Calculated properties

| Compound | System | Functional | Remark | Result |
|---|---|---|---|---|
| wurtzite-type AlN with magnesium substituted on 8.33% and hafnium on 8.33% of the cation sites | (0001)-oriented film at -2% biaxial strain, single Al40Mg4Hf4N48 special quasirandom structure | r2SCAN+rVV10 | this method missed its lab check | kt2 (electromechanical coupling) 6.3 % |
| bare Al(100) | recoil ejection of Al from the surface, kick 25° from the outward normal at a random open azimuth to the Al atom, which has 8 Al-Al bonds to the surface and is outermost, 1.27 nm² cell at 0 K, one trajectory after a recoil of 5.666 eV | r2SCAN molecular dynamics | - | height gained by the aluminum atom after 77.48 fs 3.56 Å; height gained by the aluminum atom after 95.29 fs 4.05 Å; height gained by the aluminum atom after 117.26 fs 4.53 Å; height gained by the aluminum atom after 145.65 fs 5.03 Å |